crystal	symmetry	theory	result
orthorhombic Cs2UF6	#71	r2SCAN+U	F 2p orbital occupancy per atom 5.6; centre of gravity of the occupied F 2p states with respect to the top of the valence band -4.46 eV
C14H12F2N4O4	Cc	r2SCAN+rVV10	N 2p orbital occupancy per atom 3.6; centre of gravity of the occupied N 2p states with respect to the top of the valence band -4.46 eV; F 2p orbital occupancy per atom 5.3; centre of gravity of the occupied F 2p states with respect to the top of the valence band -5.61 eV
monoclinic Ba2CeBe2P4	#12	r²SCAN	Ba 5p orbital occupancy per atom 6.0; centre of gravity of the occupied Ba 5p states with respect to the top of the valence band -13.17 eV; Ce 5d orbital occupancy per atom 2.3; Ce 4f orbital occupancy per atom 1.0; centre of gravity of the occupied Ce 4f states with respect to the top of the valence band -0.65 eV; P 3p orbital occupancy per atom 4.1
orthorhombic HfBe	#63	r²SCAN	Hf 5d orbital occupancy per atom 2.8; DOS-weighted average of E − E_F over occupied Hf 5d states -1.54 eV
monoclinic MgPd8Cu2	#12	r²SCAN	Pd 4d orbital occupancy per atom 9.4; DOS-weighted average of E − E_F over occupied Pd 4d states -2.52 eV; Cu 3d orbital occupancy per atom 9.8; DOS-weighted average of E − E_F over occupied Cu 3d states -2.00 eV
Ba2Nb2TeO10	Pbca	r²SCAN	Ba 5p orbital occupancy per atom 5.9; centre of gravity of the occupied Ba 5p states with respect to the top of the valence band -9.97 eV; Nb 4d orbital occupancy per atom 2.6; centre of gravity of the occupied Nb 4d states with respect to the top of the valence band -2.99 eV; Te 5s orbital occupancy per atom 0.7; centre of gravity of the occupied Te 5s states with respect to the top of the valence band -8.72 eV
trigonal La2YS3	#164	r²SCAN	La 5d orbital occupancy per atom 2.1; La 4f orbital occupancy per atom 0.2; DOS-weighted average of E − E_F over occupied La 4f states -2.37 eV; Y 4d orbital occupancy per atom 2.0; S 3p orbital occupancy per atom 4.5; DOS-weighted average of E − E_F over occupied S 3p states -4.92 eV
rhombohedral Y2Zn15Ga2	#166	r²SCAN	Ga 4p orbital occupancy per atom 3.2; DOS-weighted average of E − E_F over occupied Ga 4p states -4.01 eV
tetragonal Ba2Ga7Si	#115	r²SCAN	Si 3p orbital occupancy per atom 2.8; DOS-weighted average of E − E_F over occupied Si 3p states -3.35 eV
tetragonal La2Ag3InGa4	#115	r²SCAN	In 5s orbital occupancy per atom 1.0; DOS-weighted average of E − E_F over occupied In 5s states -6.24 eV; In 5p orbital occupancy per atom 2.1; DOS-weighted average of E − E_F over occupied In 5p states -3.38 eV; Ga 4s orbital occupancy per atom 1.2; DOS-weighted average of E − E_F over occupied Ga 4s states -6.38 eV
triclinic Yb(IO3)3·2H2O	#2	r2SCAN+rVV10	Yb 5d orbital occupancy per atom 1.2; centre of gravity of the occupied Yb 5d states with respect to the top of the valence band -3.56 eV; Yb 4f orbital occupancy per atom 13; centre of gravity of the occupied Yb 4f states with respect to the top of the valence band -1.27 eV; H 1s orbital occupancy per atom 0.4; centre of gravity of the occupied H 1s states with respect to the top of the valence band -6.65 eV
hexagonal Mo2Fe3Co	#194	r²SCAN	Mo 4d orbital occupancy per atom 5.4; DOS-weighted average of E − E_F over occupied Mo 4d states -2.41 eV; Fe 3d orbital occupancy per atom 6.7; DOS-weighted average of E − E_F over occupied Fe 3d states -2.86 eV; Co 3d orbital occupancy per atom 7.7; DOS-weighted average of E − E_F over occupied Co 3d states -2.82 eV
orthorhombic K2PbI4	#65	r2SCAN+rVV10	K 3p orbital occupancy per atom 6.0; centre of gravity of the occupied K 3p states with respect to the top of the valence band -12.60 eV; Pb 6s orbital occupancy per atom 2.0; centre of gravity of the occupied Pb 6s states with respect to the top of the valence band -6.58 eV; Pb 6p orbital occupancy per atom 1.6; I 5p orbital occupancy per atom 5.5
rhombohedral NaPb2GaBr6	#146	r2SCAN+rVV10	Br 4p orbital occupancy per atom 5.4; centre of gravity of the occupied Br 4p states with respect to the top of the valence band -2.26 eV
rhombohedral Sc4IrZn2Al	#166	r²SCAN	Sc 3d orbital occupancy per atom 2.0; DOS-weighted average of E − E_F over occupied Sc 3d states -1.98 eV; Ir 5d orbital occupancy per atom 8.1; DOS-weighted average of E − E_F over occupied Ir 5d states -2.94 eV; Zn 3d orbital occupancy per atom 9.9; DOS-weighted average of E − E_F over occupied Zn 3d states -7.38 eV
tetragonal AuAs3Te4	#139	r2SCAN+rVV10	Te 5s orbital occupancy per atom 1.9; DOS-weighted average of E − E_F over occupied Te 5s states -11.78 eV; Te 5p orbital occupancy per atom 4.0; DOS-weighted average of E − E_F over occupied Te 5p states -3.77 eV
monoclinic LiSr2Fe2N3	#15	r²SCAN	Fe 3d orbital occupancy per atom 6.4; centre of gravity of the occupied Fe 3d states with respect to the top of the valence band -3.17 eV; N 2p orbital occupancy per atom 4.5; centre of gravity of the occupied N 2p states with respect to the top of the valence band -3.60 eV
monoclinic NiPd5As4	#12	r²SCAN	Ni 3d orbital occupancy per atom 8.8; DOS-weighted average of E − E_F over occupied Ni 3d states -2.47 eV; Pd 4d orbital occupancy per atom 9.2; DOS-weighted average of E − E_F over occupied Pd 4d states -3.24 eV; As 4s orbital occupancy per atom 1.7; DOS-weighted average of E − E_F over occupied As 4s states -11.57 eV
monoclinic TlMo3O8	#12	r2SCAN+U	Tl 6s orbital occupancy per atom 1.9; centre of gravity of the occupied Tl 6s states with respect to the top of the valence band -3.46 eV; Tl 6p orbital occupancy per atom 0.4; centre of gravity of the occupied Tl 6p states with respect to the top of the valence band -4.02 eV; Mo 4d orbital occupancy per atom 3.6; centre of gravity of the occupied Mo 4d states with respect to the top of the valence band -4.52 eV
orthorhombic La3NiGa8Al2	#47	r²SCAN	Ga 4s orbital occupancy per atom 1.0; DOS-weighted average of E − E_F over occupied Ga 4s states -6.89 eV; Ga 4p orbital occupancy per atom 2.2; DOS-weighted average of E − E_F over occupied Ga 4p states -2.94 eV; Al 3p orbital occupancy per atom 2.0; DOS-weighted average of E − E_F over occupied Al 3p states -3.64 eV
orthorhombic Cs2TeOF4	#63	r²SCAN	O 2p orbital occupancy per atom 5.0; centre of gravity of the occupied O 2p states with respect to the top of the valence band -0.69 eV; F 2p orbital occupancy per atom 5.7; centre of gravity of the occupied F 2p states with respect to the top of the valence band -2.81 eV
ScCu2Zn2	P21/m	r²SCAN	Sc 3d orbital occupancy per atom 2.1; DOS-weighted average of E − E_F over occupied Sc 3d states -2.02 eV; Cu 3d orbital occupancy per atom 9.7; DOS-weighted average of E − E_F over occupied Cu 3d states -3.39 eV; Zn 3d orbital occupancy per atom 10; DOS-weighted average of E − E_F over occupied Zn 3d states -7.33 eV
tetragonal La5Zn4Ga	#123	r²SCAN	Ga 4s orbital occupancy per atom 1.2; DOS-weighted average of E − E_F over occupied Ga 4s states -5.90 eV; Ga 4p orbital occupancy per atom 1.9; DOS-weighted average of E − E_F over occupied Ga 4p states -1.42 eV
tetragonal Ca2Pd5SnGe2	#127	r²SCAN	Ge 4s orbital occupancy per atom 1.5; DOS-weighted average of E − E_F over occupied Ge 4s states -9.36 eV; Ge 4p orbital occupancy per atom 3.1; DOS-weighted average of E − E_F over occupied Ge 4p states -3.67 eV
ZrPd12In3	P4/mmm	r²SCAN	Zr 4d orbital occupancy per atom 2.8; DOS-weighted average of E − E_F over occupied Zr 4d states -2.99 eV; Pd 4d orbital occupancy per atom 9.3; DOS-weighted average of E − E_F over occupied Pd 4d states -2.58 eV; In 5s orbital occupancy per atom 1.1; DOS-weighted average of E − E_F over occupied In 5s states -5.77 eV
orthorhombic Na2TeCl5	#63	r2SCAN+rVV10	Te 5s orbital occupancy per atom 1.7; DOS-weighted average of E − E_F over occupied Te 5s states -11.27 eV; Te 5p orbital occupancy per atom 2.9; Cl 3p orbital occupancy per atom 5.5; DOS-weighted average of E − E_F over occupied Cl 3p states -4.14 eV
orthorhombic Mg2(OH)3Cl	#62	r²SCAN	O 2p orbital occupancy per atom 5.3; centre of gravity of the occupied O 2p states with respect to the top of the valence band -1.81 eV; H 1s orbital occupancy per atom 0.3; centre of gravity of the occupied H 1s states with respect to the top of the valence band -4.64 eV; Cl 3p orbital occupancy per atom 5.7; centre of gravity of the occupied Cl 3p states with respect to the top of the valence band -1.17 eV
cubic NbFe4Ag	#216	r²SCAN	Nb 4d orbital occupancy per atom 4.4; DOS-weighted average of E − E_F over occupied Nb 4d states -2.45 eV; Fe 3d orbital occupancy per atom 6.8; DOS-weighted average of E − E_F over occupied Fe 3d states -2.54 eV; Ag 4d orbital occupancy per atom 9.7; DOS-weighted average of E − E_F over occupied Ag 4d states -5.36 eV
orthorhombic RhPdAuSn	#47	r²SCAN	Rh 4d orbital occupancy per atom 8.5; DOS-weighted average of E − E_F over occupied Rh 4d states -1.98 eV; Pd 4d orbital occupancy per atom 9.4; DOS-weighted average of E − E_F over occupied Pd 4d states -2.91 eV; Au 5d orbital occupancy per atom 9.6; DOS-weighted average of E − E_F over occupied Au 5d states -4.70 eV
hexagonal BaBe2(BO3)F3	#173	r²SCAN	Ba 5p orbital occupancy per atom 5.9; centre of gravity of the occupied Ba 5p states with respect to the top of the valence band -8.78 eV; B 2p orbital occupancy per atom 1.1; centre of gravity of the occupied B 2p states with respect to the top of the valence band -4.02 eV; O 2p orbital occupancy per atom 5.0; centre of gravity of the occupied O 2p states with respect to the top of the valence band -2.63 eV
tetragonal La2PtO4	#139	r²SCAN	La 5d orbital occupancy per atom 1.2; DOS-weighted average of E − E_F over occupied La 5d states -3.09 eV; La 4f orbital occupancy per atom 0.2; DOS-weighted average of E − E_F over occupied La 4f states -2.15 eV; Pt 5d orbital occupancy per atom 8.3; DOS-weighted average of E − E_F over occupied Pt 5d states -2.89 eV
Ba3PaO6	R-3	r²SCAN	Ba 5p orbital occupancy per atom 5.9; DOS-weighted average of E − E_F over occupied Ba 5p states -10.52 eV; Pa 6d orbital occupancy per atom 1.7; DOS-weighted average of E − E_F over occupied Pa 6d states -2.42 eV; Pa 5f orbital occupancy per atom 1.6; DOS-weighted average of E − E_F over occupied Pa 5f states -1.33 eV